Simulation summary

At the r²SCAN level, O-vacancy defect in an a-In-Zn-O film composition of In:Zn = 1:1 (atomic) (electron chemical potential at the CBM, ½O2 as the reservoir) (remark: a learned potential made the glass; not checked against measurements) shows a std. dev. of formation energy over sites, q = +2 of 0.59 eV.
At the r²SCAN level, the nitrogen-on-oxygen substitutional defect in InGaZnO4 (amorphous, low density, 5.53 g/cm³) (Fermi level at the conduction-band minimum, relative to ½N2 and ½O2) (remark: a learned potential made the glass; not checked against measurements, and a related check on crystals missed; a single hole may be bound too weakly) shows a std. dev. of formation energy over sites, q = 0 of 0.17 eV.
At the r²SCAN level, interstitial hydrogen in amorphous indium gallium zinc oxide (In:Ga:Zn = 2:1:1) (electron chemical potential at the CBM, ½H2 as the reservoir) (remark: a learned potential made the glass; not checked against measurements; some of its traps are shallow in r2SCAN, and may ionise in a larger cell) shows a std. dev. of formation energy over sites, q = -1 of 0.44 eV.
At the HISS level, substitutional Cl on the O site in amorphous In-Zn-O (In:Zn = 1:3) (Fermi level at the conduction-band minimum, relative to ½Cl2 and ½O2) (remark: a learned potential made the glass; not checked against measurements; some sites trap no further electrons) shows a std. dev. of formation energy over sites, q = +1 of 0.51 eV.
At the HISS level, interstitial hydrogen in amorphous indium gallium zinc oxide (In:Ga:Zn = 1:4:1) (electron chemical potential at the CBM, ½H2 as the reservoir) (remark: a learned potential made the glass; not checked against measurements) shows a std. dev. of formation energy over sites, q = +1 of 0.31 eV and a standard deviation of E_form across sites for q = -1 (only the hydride included at q = -1) of 0.48 eV.
According to HSE06 (relaxed in HSE06), the F_O defect in a-In-Ga-Zn-O with a cation ratio of In:Ga:Zn = 2:3:1 (Fermi level at the conduction-band minimum, relative to ½F2 and ½O2) (remark: a learned potential made the glass; not checked against measurements) has a std. dev. of formation energy over sites, q = +1 of 0.47 eV.
According to DD-PBE0, substitutional Cl on the O site in amorphous In-Ga-O (In:Ga = 2:1) (Fermi level at the conduction-band minimum, relative to ½Cl2 and ½O2) (remark: a learned potential made the glass; not checked against measurements; some sites trap no further electrons) has a std. dev. of formation energy over sites, q = +1 of 0.33 eV.
At the HISS level, a-In-Ga-O (In:Ga = 1:2) containing an O_i defect (electron chemical potential at the CBM, ½O2 as the reservoir) (remark: a learned potential made the glass; not checked against measurements, and a related check on crystals missed) shows a std. dev. of formation energy over sites, q = 0 of 0.31 eV and a std. dev. of formation energy over sites, q = -2 of 0.38 eV.
At the DD-PBE0 level, a-In-Zn-O (In:Zn = 5:1) containing an F_i defect (electron chemical potential at the CBM, ½F2 as the reservoir) (remark: a learned potential made the glass; not checked against measurements) shows a std. dev. of formation energy over sites, q = -1 of 0.28 eV.
According to HSE06 (relaxed in HSE06), a-In-Ga-O (In:Ga = 1:5) containing an H_i defect (electron chemical potential at the CBM, ½H2 as the reservoir) (remark: a learned potential made the glass; not checked against measurements; some of its traps are shallow in r2SCAN, and may ionise in a larger cell) has a std. dev. of formation energy over sites, q = -1 of 0.36 eV.
According to r²SCAN, N on O's site in amorphous In2O3 (Fermi level at the conduction band minimum, against ½N2 and ½O2) (remark: a learned potential made the glass; not checked against measurements, and a related check on crystals missed) has a std. dev. of formation energy over sites, q = +1 of 0.47 eV and a std. dev. of formation energy over sites, q = -1 of 0.24 eV.
At the HSE06 level, interstitial hydrogen in amorphous indium gallium zinc oxide (In:Ga:Zn = 3:2:1) (electron chemical potential at the CBM, ½H2 as the reservoir) (remark: a learned potential made the glass; not checked against measurements) shows a std. dev. of formation energy over sites, q = +1 of 0.24 eV and a standard deviation of E_form across sites for q = -1 (only the hydride included at q = -1) of 0.29 eV.